DFT results

* DyCu2Si2 [I4/mmm], +2% uniaxial strain along [001], other dimensions held: SevenNet-l3i5 (machine-learned potential) strain energy 3.341 meV/atom, uniaxial stress σ (positive in tension) 3.350 GPa
* MnPd3Zn4 [P4/mmm], +2% biaxial strain in the (001) plane, other dimensions held: MACE-MPA-0 (machine-learned potential) strain energy 7.877 meV/atom, avg. in-plane stress (+ = tension) 4.193 GPa
* FePd2Se2 [Ibam], -1.6% uniaxial strain along [010]: PET-OMat-S (machine-learned potential) strain energy 1.465 meV/atom, uniaxial stress σ (positive in tension) -1.820 GPa
* SrGaSiH [P3m1], -1.2% biaxial strain in the (10-10) plane: r²SCAN strain energy 2.202 meV/atom, avg. in-plane stress (+ = tension) -1.527 GPa